Simulation summary

PBEsol predicts that Si randomly substituted for Mo in MoSi2 (I4/mmm) (concentration 10% on the molybdenum sublattice, 3.2 per 100 sites overall) has a typical nearest-neighbor distance d(Mo–Mo) of 3.18 Å, a typical d_NN(Mo→Si) of 2.58 Å and a typical nearest-neighbor distance d(Si–Si) of 2.57 Å.